First-principles data

Compound & Symmetry & Functional & Result \\
\hline
MgCd2ZnTe4 & R3m & DFT (PBEsol) & Θ_D (elastic) 174.9 K \\
CdHg3SeTe3 & R3m & PET-OMAD-S (machine-learned potential) & enthalpy of formation -0.21 eV per atom \\
Mg3BeTe4 & P-43m & TM & volume per atom 30.1 Å³/atom \\
CdHg3Te4 & I-42m & HISS & theoretical bandgap energy 0.65 eV \\